With r²SCAN+rVV10, we obtain for CaNbRh [P4/nmm] an optical absorption per unit volume of a small spherical particle in water between 400 and 700 nm of 16 μm²/μm³ and an optical absorption per unit volume of a small spherical particle in water between 700 and 1350 nm of 4.8 μm²/μm³.
Calculations on BaNi$_{2}$Ga$_{3}$ [Cmcm] with DFT-r2SCAN yield an optical absorption per unit volume of a small spherical particle in water between 400 and 700 nm of 16 μm²/μm³ and an optical absorption per unit volume of a small spherical particle in water between 700 and 1350 nm of 6.5 μm²/μm³.